Simulation summary

Ru substituting for V in Ba3V2O8 (space group R-3m) (1 in 8) was studied in vdW-DF-cx (remark: doubtful: it includes the strain energy of another functional's geometry), where its ΔE<sub>sub</sub> equals 7.59 eV. rhombohedral Nb<sub>3</sub>N<sub>2</sub> (space group R-3c) was studied in PET-MAD-S 1.6 (machine-learned potential), where its arithmetic mean of the Voigt and Reuss shear moduli equals 110.5 GPa, its E<sub>Hill</sub> equals 285.1 GPa, its C11 equals 353.3 GPa, its C12 equals 136.6 GPa, its C13 equals 180.6 GPa and its C33 equals 334.7 GPa.